First-principles data

Cd2PbSe4Zn (space group Cm), (0 1 0)-oriented surface, d_slab = 4.2 Å by hybrid DFT (HSE06) → ionization potential (IP) 5.97 eV
AlBaCu2 (space group R-3m) by MACE-MPA-0 (machine-learned potential) → atomic volume 23.4 Å³ per atom
SnCdSe2 (space group P4/mmm), (110) surface, 11.6 Å film by WC (remark: doubtful: it includes the strain energy of another functional's geometry) → surface energy γ 0.28 J m⁻²
orthorhombic As2Si, Ga_{Si} defect (site 1 of 2), substituted fraction x = 1/16 by rVV10 → substitution energy 0.22 eV
MoW2 (space group Cmcm), (0 0 1)-oriented surface, d_slab = 11.1 Å by mTASK → mean density of states in a window of roughly ±0.2 eV centred on E_F 0.498 states/eV per atom
CrTi2V2 (space group Fmmm) by DFT-PBEsol → atomic volume 13.9 Å³ per atom
S6Se2Sn3Ta (space group Pm), free-standing 2D crystal, 1 ML by optB86b-vdW (remark: doubtful: it includes the strain energy of another functional's geometry) → E_form -0.55 eV atom⁻¹
LaP5Y4 (space group Immm), (1 0 0)-oriented surface, d_slab = 8.0 Å by r²SCAN+SOC → CBM depth below vacuum 3.59 eV